the reaction SiI* + H* → HI* + Si* on Si-terminated NiSi2(111) precovered with 15.6 Si per nm², 1.15 nm² cell by RPBE//rev-vdW-DF2 (remark: an adsorbed state may be short-lived; the surface itself rearranges; no saddle, and the path may rise further) => maximum energy along the proposed path relative to the separately adsorbed products 0.28 eV
the reaction H2* → 2 H* on Rh(111) precovered with 2.5 (MeCp) per nm², 1.57 nm² cell by r²SCAN+rVV10//rev-vdW-DF2 (remark: the same calculation in rev-vdW-DF2 missed its lab check on clean surfaces' barriers; no saddle, as the path falls straight to the products; the slab's lower magnetic state isn't used; the top lies below the separated reactants or products) => maximum energy along the proposed path relative to the separately adsorbed products 0.82 eV
the reaction SiH2I2* → SiH2I* + I* on Si-terminated C54-TiSi2(111) precovered with 3.9 (Cp) per nm², 1.82 nm² cell by r²SCAN+rVV10//rev-vdW-DF2 (remark: the same calculation in rev-vdW-DF2 missed its lab check on clean surfaces' barriers; the surface itself rearranges; the layer has a lower arrangement that the search missed; the barrier may be far too high, as the top wasn't joined to the reactant; no saddle, as the path falls straight to the products) => maximum energy along the proposed path relative to the separately adsorbed products 0.63 eV
the reaction Si3H8* → SiH3SiHSiH3* + H* on Ni/Si-terminated NiSi(111) precovered with 6.9 Cl per nm², 1.16 nm² cell by optB88-vdW//rev-vdW-DF2 (remark: the same calculation in rev-vdW-DF2 missed its lab check on clean surfaces' barriers; the layer rearranges into a higher form than its reference, and a lower one may exist; no saddle was found on the path) => maximum energy along the proposed path relative to the separately adsorbed products 0.97 eV